Simulation summary

1. ordered In<sub>0.5</sub>Ga<sub>0.5</sub>S in R3m, #160: r2SCAN+rVV10 for the defects, against the other code's G0W0 band edges Fermi-level limit for hole doping measured upward from the one-shot GW valence band top 0.50 eV, E<sub>CBM</sub>(G0W0) − E<sub>F</sub> at the n-type doping limit -0.47 eV
2. Mg<sub>3</sub>Se<sub>2</sub>S in I-4m2, #119: r2SCAN+rVV10 for the defects, against the other code's G0W0 band edges Fermi-level limit for hole doping measured upward from the one-shot GW valence band top 1.36 eV, E<sub>CBM</sub>(G0W0) − E<sub>F</sub> at the n-type doping limit -0.59 eV
3. CaO2 in C2/c: r2SCAN+rVV10 for the defects, against the other code's G0W0 band edges Fermi-level limit for hole doping measured upward from the one-shot GW valence band top 0.10 eV
4. cubic K<sub>2</sub>Sn<sub>2</sub>O<sub>3</sub>: r2SCAN for the defects, against the other code's G0W0 band edges Fermi-level limit for hole doping measured upward from the one-shot GW valence band top -0.37 eV, E<sub>CBM</sub>(G0W0) − E<sub>F</sub> at the n-type doping limit 0.16 eV
5. Mg3ZnO4 in P4/mmm: r2SCAN for the defects, against the other code's G0W0 band edges Fermi-level limit for hole doping measured upward from the one-shot GW valence band top 0.69 eV, E<sub>CBM</sub>(G0W0) − E<sub>F</sub> at the n-type doping limit 1.40 eV
6. Ruddlesden–Popper Sr3Ti2O7 in I4/mmm: r2SCAN for the defects, against the other code's G0W0 band edges Fermi-level limit for hole doping measured upward from the one-shot GW valence band top 1.50 eV, E<sub>CBM</sub>(G0W0) − E<sub>F</sub> at the n-type doping limit -1.14 eV
7. BaAu<sub>2</sub>O<sub>4</sub> in I4<sub>1</sub>/a, #88: r2SCAN for the defects, against the other code's G0W0 band edges Fermi-level limit for hole doping measured upward from the one-shot GW valence band top -0.99 eV, E<sub>CBM</sub>(G0W0) − E<sub>F</sub> at the n-type doping limit -0.43 eV